DFT results

The point defect S_As in orthorhombic In4P3As in I2_12_12_1, orthorhombic (1 in 4) was studied in DFT-r2SCAN, where its lattice constant a equals 5.967 Å, its lattice constant b equals 5.973 Å, its lattice constant c equals 23.81 Å, its mean distance from the doped site to its 4 nearest neighbours equals 2.645 Å and its change in volume per atom equals 0.421 %.

β-Ga2O3 in C2/m was studied in DFT-r2SCAN, where its lattice constant a equals 12.26 Å, its lattice constant b equals 3.039 Å and its lattice constant c equals 5.808 Å. As measured, Ga2O3 (C2/m) has a = 4.982, c = 13.433 Å (298 K, on the paper's own axes).